Simulation summary

Formula & Space group & System & Theory & Remark & Result \\
\hline
wurtzite ZnO with 8.33% Ca on the cation sublattice & - & (0001) film, biaxial strain ε = 0%, one quasi-random cation arrangement in a Zn$_{44}$Ca$_{4}$O$_{48}$ cell & HSE06 on r2SCAN+rVV10 geometries & this method missed its lab check & calculated E$_{g}$ (counting any defect levels) 2.79 eV \\
ordered Hf$_{0.5}$Zr$_{0.5}$O$_{2}$ & No. 7 & (Si$_{\mathrm{Hf}}$–V$_{\mathrm{Hf}}$) defect complex, polar orthorhombic phase, Hf and Zr in alternate (001) planes, charge -4, C1 symmetry, local vibrational mode: the 2nd highest of 3, mainly a stretch of O-Si & PBEsol at r2SCAN's lattice & its lab check passed, but had no case like this & vibrational frequency in the harmonic approximation 846 cm^-1 \\
cubic BAs & F-43m & interstitial Mn & hybrid DFT (HSE06) & a lower state may be missing; less sure for a partly filled d or f shell; a charge may not be stable; this method missed its lab check & (2+/+) double donor level above the valence band 0.28 eV; (2+/+) double donor level below the conduction band 1.55 eV; (0/-) acceptor level above the valence band 1.79 eV; (0/-) acceptor level below the conduction band 0.04 eV \\
Ge(100)-(2×1):H with one H bonded to each Ge of every dimer & - & band of the antisymmetric Hf-N stretch of N bonded to two C and Hf (mixed with the rock of CH3 bonded to N; symmetric N-C stretch of CH3 bonded to N; 2 modes per cell) at the reacting site after the step Ge-H* + Hf(NMe2)4 → Ge-Hf(NMe2)3* + HNMe2, 1.3 nm² supercell & r2SCAN+rVV10 & the product may have lower forms & mean bond distance of the stretching bonds 2.003 Å; longitudinal Cartesian force constant between the bonded atoms 20.5 eV/Å²; relative weight of the specified vibration in the band 47 % \\
amorphous In-Ga oxide (In:Ga = 3:1) & - & O atom (bonded to 3 In and 1 Ga; 3.56 Å from the defect) at interstitial H (charge +1; as a hydroxyl; nearest metals In at 2.6 Å, Ga at 2.6 Å, Ga at 2.7 Å, In at 2.9 Å and In at 2.9 Å) & DFT (r2SCAN) & not checked against measurements; a learned potential made the glass; without the cell's charged background, about 0.2 eV higher per unit of positive charge; with the core hole its sign may differ & initial-state O 1s binding energy relative to the average for oxygen in the defect-free film 1.06 eV; initial-state O 1s core-level binding energy shift relative to the same atom in the defect-free structure 0.11 eV \\
amorphous ZrF$_{4}$ & - & reaction Zr(NMe2)3* + F* + HNMe2(g) → Zr(NMe2)4* + HF(g) at a top Zr atom (originally bonded to 6 F), surface unit cell of 1.39 nm² & HSE06-D3(BJ)//r2SCAN+rVV10 & not checked against measurements; a state may be metastable; one site of one small amorphous model & ligand uptake energy (negative = exothermic) 2.06 eV \\
carbon-doped P6₃mc AlN with 1.39% substitution on the aluminum sublattice (6.7×10²⁰ dopant atoms/cm³) & - & periodic charge-neutral dopants, lattice of the undoped crystal from r2SCAN, site point group m, no spin-orbit coupling & DFT (r2SCAN) & not checked against measurements; another form is close in energy, and other methods may prefer it & change in energy with doping of the lowest level split from the top of the valence band, for majority spin -0.274 eV; majority-spin spectral weight of the lowest VBM sublevel 9 %; doping-induced energy shift of the second-lowest VBM sublevel, majority spin 0.037 eV; majority-spin spectral weight of the second-lowest level of the split valence band edge 83 % \\
SiO$_{2}$ on the (0001) and (000-1) surfaces of 4H-SiC & - & Si vacancy with added 3 H (charge -1; 3.4 Å into the 4H-SiC from the interface at the Si face (0001) of 4H-SiC; nearest its centre are H at 1.0 Å, H at 1.0 Å and H at 1.0 Å) in a stack & PBEsol on HSE06 geometries & atoms' shifts narrowly missed their lab check; one small model of the interface & change in Si 2p binding energy on introducing the defect (initial-state model, 2-atom average at 3.2 Å from the defect centre) -0.91 eV; defect-induced initial-state C 1s binding-energy shift averaged over 3 atoms 3.7 Å from the defect center (lower-valued of 2 site types at that distance) -0.47 eV; initial-state C 1s BE shift due to the defect for the atom with the higher of 2 distinct values 3.7 Å from its center -0.41 eV \\
diffusion of the interstitial N along the coincidence interface of Al-terminated θ-CuAl2(001) with TiN(001) & - & 1:4 coincidence cell, rotation angle 0°, TiN strained by 0.3% and 0.3% & RPBE & the same calculation in r2SCAN missed its lab check; an idealized interface & E$_{seg}$ relative to the same defect in bulk CuAl$_{2}$ (negative = bound) 0.04 eV \\
[Ce(H$_{3}$SiO$_{4}$)(OH)(H$_{2}$O)$_{6}$]2+ (solvent: water) & - & square antiprismatic, singlet, ligand bound by 1 O, protonated at O ×3; ligand, in any protonation state: silicate & B3LYP-D4/C-PCM with no outer waters & - & highest vibrational wavenumber in the harmonic approximation 3831 cm^-1 \\
reaction SiH$_{3}$Cl* → SiH$_{2}$Cl* + H* on Si-terminated PtSi(011) (axes b < a < c) precovered with 17.7 Pt per nm² & - & 1.58 nm² surface supercell & RPBE//rev-vdW-DF2 & the path may rise further; only an estimate, as no saddle converged; further bonds break past the saddle; the top lies below the separated reactants or products & apparent activation energy relative to the gas-phase reactant 0.20 eV \\
gaseous AlMe(NH2)2 & - & name: diamido(methyl)aluminium & binary-encounter-Bethe (BEB) theory on G0W0 levels//ωB97X-D3(BJ) & not checked against measurements & total ionization cross section at an incident electron energy of 70 eV 12.0 Å²; total ionization cross section at an incident electron energy of 100 eV 11.6 Å²; total ionization cross section at an incident electron energy of 200 eV 9.07 Å²; total ionization cross section at an incident electron energy of 500 eV 5.25 Å²; total ionization cross section at an incident electron energy of 1000 eV 3.17 Å² \\
bare (001) surface of monoclinic HfO$_{2}$ & - & F atom (bonded to Xe) of intact adsorbed XeF2, adsorbate coverage of 0.95 per nm² & r2SCAN ΔSCF on r2SCAN+rVV10 geometries & not checked against measurements; the surface is metastable, as it has a lower form; at best metastable, as a reacted form is lower; less sure, as electrons probably drifted into a level that the hole pulls down & F 1s core-level shift (CLS) from the line of F bound to Xe in gas-phase XeF$_{2}$ -0.79 eV; final-state relaxation contribution to the F 1s chemical shift from fluorine bonded to xenon in the free XeF$_{2}$ molecule -2.09 eV \\
amorphous GeO2 & - & reaction Ge-O + NH3 → Ge-NH2 + H-O of one molecule with one Ge-O bond, at one 1.75 Å bond picked for a low transition state, with the attacked Ge bonded to 4 O, and the leaving O to 2 Ge at an angle of 160° to the bond & transition-state theory on r2SCAN+rVV10 & not checked against measurements; a learned potential made the glass; rough, as the saddle's unstable mode wasn't resolved; the product is barely a minimum; no tunnelling or back reaction & lg A at 900 °C (prefactor A in s⁻¹, incl. ZPVE contribution) 12.8 \\
α-Ga2O3 & R-3c & interstitial Cu, charge +1, no free-carrier scattering, averaged over directions & r2SCAN + T-matrix and Boltzmann transport & this method missed its lab check on dopants that give free carriers; the defect's scattering is probably a little low; rough, as an atom is too loosely held to be harmonic & phononic thermal conductivity at 300 K with 1 × 10¹⁷ defects per cubic centimeter 16.3 W/m·K; κ$_{ph}$ (T = 300 K, n$_{def}$ = 1 × 10¹⁸ cm⁻³) 16.3 W/m·K; κ$_{ph}$ (T = 300 K, n$_{def}$ = 1 × 10¹⁹ cm⁻³) 15.9 W/m·K; 300 K lattice thermal conductivity at a defect density of 1E20 cm-3 13.5 W/m·K; κ$_{L}$ at 300 K with 1 × 10²¹ defects/cm³ 7.67 W/m·K \\
Ta(110) with 4.9 Cl per nm² on its terrace & - & etch step *TaCl2 + *Cl → TaCl3(g) (the Ta is an adatom, and takes Cl from the terrace), 1.23 nm² cell & rev-vdW-DF2//r2SCAN+rVV10 & not checked against measurements & reaction energy to the separated products 4.85 eV; ΔE$_{rxn}$ with the product adsorbed in its lowest-energy form found 0.33 eV; product desorption energy from the most stable adsorption geometry found 4.52 eV \\
Ga_i point defect near the interface of a-Al$_{2}$O$_{3}$ on a-InGaZn$_{4}$O$_{7}$ & - & z = 4.6 Å into a-Al$_{2}$O$_{3}$ (z = 0 at interface 2), nearest bonded atoms 4 O at q = +3 and 1 O at q = +1 & hybrid DFT (HSE06) & one site in one model & total spin magnetic moment (q = +1) 0.00 Bohr magnetons; minimum bond length at the Ga atom (Ga–O bond), charge state +1 2.074 Å; IAO-based partial atomic charge on Ga at total charge +1 0.53 e \\
O vacancy in amorphous Ga–Zn–O with a cation ratio Ga:Zn of 5:1 & - & N = 174 atoms, sample 7 & HISS + transition-state theory with r2SCAN prefactors & a learned potential made the glass; not checked against measurements & common logarithm of the defect's diffusion coefficient in cm² s⁻¹, charge state +2, 100 °C -21.8; common logarithm of the defect's diffusion coefficient in cm² s⁻¹, charge state +2, 200 °C -17.3 \\
near-interface O vacancy with both H and F added, for a-HfO$_{2}$ on a-InGaZnO$_{4}$ & - & z = 0.0 Å into amorphous HfO$_{2}$, with z = 0 at interface 1 & hybrid DFT (HSE06) & one site in one model; shallow levels aren't counted & charge state stable throughout the band gap of amorphous InGaZnO$_{4}$ 2 e \\
P21/c monoclinic phase of ZrO$_{2}$ with Y dopants at 12.5% of cation sites and charge-neutralizing O vacancies at 3.12% of sites & - & 0% biaxial strain relative to the polar phase's (001) plane, lowest-energy orientation for this phase, one Zr$_{28}$Y$_{4}$O$_{62}$ SQS cell & DFT-LDA & not checked against measurements & mean static dielectric constant at fixed strain 18.9; static permittivity normal to the film at fixed strain, with its long axis along the film's normal and its twofold axis in the film's plane 16.4; mean high-frequency relative permittivity 5.12; smallest principal value of ε$_{r}$^S (static) 16.2; intermediate principal value of the clamped static dielectric tensor 19.6; largest eigenvalue of the static dielectric tensor at fixed strain 20.7 \\
O vacancy with added 2 H near the interface of SiO2 on Si(001) (model 3) & - & z = 1.8 Å into amorphous SiO$_{2}$, with z = 0 at interface 1 & HISS & one site in one model; its depth differs with its charge; not checked against measurements & defect passivation energy with chemical potentials set by H$_{2}$ molecules (Fermi energy at Si midgap, negative if exothermic) -0.83 eV \\
α-quartz SiO2(10-10) with 7.6 vicinal silanols per nm² & - & C atom (in C2H6Al; bonded to 3 H and Al; one of 2 alike) of the adsorbed product of the step O-H* + AlMe3 → O-AlMe2* + CH4, coverage 0.76 per nm² & r2SCAN ΔSCF on r2SCAN+rVV10 geometries & not checked against measurements; the product may have lower forms & ΔBE(C 1s) vs. C bonded to 3 H and Al in AlMe3(g) -0.89 eV; initial-state contribution to the C 1s core-level shift relative to C bonded to 3 H and Al in gas-phase AlMe3 -0.25 eV; ΔE$_{FS}$(C 1s) vs. C(3 H, Al) in AlMe3(g) -0.64 eV \\
NbAl$_{3}$ & No. 139 & P bound to the Nb vacancy, P coordinated by 8 Al, vacancy formation energy included, P from PH$_{3}$ releasing H$_{2}$, removed Nb referenced to elemental Nb & DFT (r2SCAN) & not checked against measurements & solution energy without ZPE correction 3.24 eV; ZPE-corrected solution energy 3.05 eV \\
amorphous multicomponent oxide with In, Ga and Zn cations in a mole ratio of 2:1:3 & - & O atom (bonded to 2 Ga and 1 Zn; 3.14 Å from the defect) at an O vacancy (charge 0; the missing O was bonded to 3 In; nearest metals In at 1.9 Å, In at 2.0 Å, In at 2.6 Å, Ga at 2.7 Å and Ga at 3.2 Å) & DFT (r2SCAN) & such values missed their lab check; a learned potential made the glass & C_Q(¹⁷O) 4.71 MHz; EFG asymmetry parameter η 0.32 \\
Al$_{6}$Re & No. 63 & (N$_{\mathrm{i}}$–V$_{\mathrm{Re}}$) defect complex & RPBE & not checked against measurements & E$_{f}$ − E$_{f}$,min for N sites, Al-rich limit bounded by zero native defect formation energy 0.00 eV; E$_{f}$ − E$_{f}$,min for N sites, Re-rich limit bounded by zero native defect formation energy 2.38 eV; ΔE$_{f}$ relative to the most stable N site (midpoint chemical potentials) 1.11 eV \\
Ti$_{3}$SiC$_{2}$ & No. 194 & Mn$_{\mathrm{Si}}$ & RPBE on r2SCAN geometries & - & atomic magnetic moment of manganese 3.07 Bohr magnetons \\
gaseous SiH2Et2 & - & name: diethylsilane & G0W0@ωB97X-D3(BJ)//ωB97X-D3(BJ) & not checked against measurements & E$_{B}$ of occupied level 10 (numbered from the HOMO, degenerate levels grouped) 20.5 eV; E$_{B}$ of occupied level 11 (numbered from the HOMO, degenerate levels grouped) 24.2 eV \\
amorphous In-Ga-Zn oxide (In:Ga:Zn = 2:3:1) & - & O atom (neighbours Ga at 1.86 Å (which has 4 O), In at 2.12 Å (6 O), In at 2.30 Å (6 O), Zn at 2.39 Å (5 O)), defect-free, quenched sample 4 & r2SCAN ΔSCF & not checked against measurements; a learned potential made the glass & O 1s core-level shift (CLS) from the mean O binding energy in the pristine film -0.62 eV \\
CoSi2 & Fm-3m & cleavage through a sheet of Zr on Co sites in the (111) plane, fluorite-type structure, 2.05 Zr per nm² or 1 per 4 primitive cells of the plane, neutral cell, cut between atomic planes 1.53 Å apart, with Si outermost on both sides & r2SCAN+rVV10 on r2SCAN geometries & not checked against measurements & change in relaxed work of separation per Zr atom (bulk-to-surface segregation energy, negative if embrittling) -2.06 eV; relaxed (W$_{sep}$ − W$_{sep}$,pure)/W$_{sep}$,pure -17.6 %; relaxed work of separation W$_{sep}$ (both surfaces combined) 3.17 J m-2 \\
homogeneous gas reaction Si(CH$_{3}$)$_{4}$ + CH$_{3}$ → Si(CH$_{2}$)(CH$_{3}$)$_{3}$ + CH$_{4}$ (abstraction route) & - & - & transition-state theory with Eckart tunneling on r2SCAN-D4//ωB97X-D3(BJ) & - & log10(k$_{∞}$/cm³ molecule⁻¹ s⁻¹) at 100 °C -16.3; log10(k$_{∞}$/cm³ molecule⁻¹ s⁻¹) at 200 °C -15.5; log10(k$_{∞}$/cm³ molecule⁻¹ s⁻¹) at 300 °C -14.9; log10(k$_{∞}$/cm³ molecule⁻¹ s⁻¹) at 400 °C -14.5 \\
4H-SiC & - & (P$_{\mathrm{C}}$–Ti$_{\mathrm{Si}}$) defect complex, 4H polytype, charge 0, spin 1/2, on the quasi-cubic site of C and the quasi-cubic site of Si, about Cs symmetry, nucleus: C with 4 Si at 1.87 to 1.89 Å, 4.04 Å from the atom with the most spin, mean of 2 alike & r2SCAN on HSE06 geometries & not fully relaxed & integrated spin magnetization in the atom's Voronoi volume 0.012 electrons \\
splitting of CH$_{3}$N(CH$_{3}$)CHCH* into N(CH$_{3}$)$_{2}$* and C$_{2}$H$_{2}$* on the NiAl(100) surface with aluminum as the outermost layer & - & - & harmonic transition-state theory on RPBE//rev-vdW-DF2 & - & decadic logarithm of the forward rate coefficient in s⁻¹ at 200 °C 10.6; decadic logarithm of the forward rate coefficient in s⁻¹ at 300 °C 11.3; decadic logarithm of the forward rate coefficient in s⁻¹ at 400 °C 11.9; log10(k$_{rev}$/s⁻¹) at 300 °C, per site at unit coverages 4.5 \\